First-principles data

With ωB97M-V//ωB97X-D3(BJ), we obtain for gaseous SnCpMe3 (name: (cyclopentadienyl)trimethyltin) an energy of the relaxed cation relative to the cation at the neutral geometry of -0.48 eV. With LAK + Landauer transport, we obtain for the bcc Mo(110) / one sheet of h-BN / bcc Mo(110) junction (listed from the bottom up, matched at 7:9:7 surface cells, strained by up to 1.3%, each crystal's close-packed rows turned from the last one's by 6° then 6°, taking the sheet's zigzag rows) (remark: the same calculation in r2SCAN missed its lab check on sharp joins of pure metals; an idealized interface; a layer is distorted or partly rebuilt) a specific resistance (resistance × area) of 5.88 fΩ m², an average electron reflection coefficient of 86.9 % and a ballistic Landauer conductance per unit area of 0.1477 ×10¹⁵ S/m². With HSE06 on r2SCAN geometries, we obtain for a Ga atom (bonded to 5 O; 2.41 Å from the defect) at interstitial H (charge -1; as a hydroxyl; nearest metals Ga at 2.4 Å, In at 2.5 Å, Ga at 2.6 Å, In at 2.6 Å and In at 2.7 Å) in amorphous InGaO_x (In/Ga = 2/1) (remark: such values missed their lab check; a learned potential made the glass; metals trap two of the electrons, and in HSE06 such forms are almost never as stable as charge +1) a ⁷¹Ga quadrupolar coupling constant C_Q of 28.8 MHz. With HSE06 on r2SCAN geometries, we obtain for a Ga atom (bonded to 5 O; 3.53 Å from the defect) at an O vacancy holding one H (charge -1; as H on metal; the missing O was bonded to 2 Ga and 1 Zn; nearest metals In at 2.0 Å, In at 2.1 Å, In at 2.4 Å, Ga at 2.8 Å and Ga at 3.5 Å) in amorphous-phase InGaZnO$_{4}$ (remark: such values missed their lab check; a learned potential made the glass; it may ionize in a larger cell; metals trap two of the electrons, and in HSE06 such forms are almost never as stable as charge +1) a ⁷¹Ga quadrupolar coupling constant C_Q of 30.8 MHz. With r²SCAN, we obtain for Zn diffusion along the Σ9 (221)[1-10] symmetric tilt grain boundary in fcc Al (remark: this method missed its lab check) an energy of substitutional Zn relative to the lowest-energy Zn configuration there of 0.00 eV, an energy of substitutional Zn paired with an Al-site vacancy, relative to the lowest-energy Zn state there of 0.48 eV and an energy penalty for Zn as an interstitial or interstitialcy relative to its most stable state there of 0.32 eV. With ωB97M-V//ωB97X-D3(BJ), we obtain for gaseous B(SiH3)2 (name: bis(silyl)boron) (remark: not checked against measurements) an ionisation energy (vertical) of 7.49 eV, an adiabatic ionization energy of 7.19 eV, an electron affinity (vertical) of 1.25 eV, an AEA of 1.63 eV and a vertical detachment energy of the anion of 1.89 eV. Calculations on the gas-phase reaction Al(tBu)3 + H2O → Al(tBu)2(OH) + isobutane with transition-state theory on ωB97M-V//PBE0-D3(BJ) (remark: not checked against measurements; the reactants first form a complex; the barrier from the reactants' complex may be much higher) yield a log10(k$_{obs}$/s⁻¹) under pseudo-first-order conditions, 100 Pa co-reactant, 200 °C of 3.9, a log10(k$_{obs}$/s⁻¹) under pseudo-first-order conditions, 100 Pa co-reactant, 300 °C of 3.6 and a log10(k$_{obs}$/s⁻¹) under pseudo-first-order conditions, 100 Pa co-reactant, 400 °C of 3.4. With RPBE//rev-vdW-DF2, we obtain for the reaction Co(Me-amd)* → Co(CH3NC(CH3)NCH2)* + H* on Al/Co-terminated CoAl(110) (Me-amd: N,N'-dimethylacetamidinate) a reaction barrier measured from the adsorbed reactant of 0.39 eV.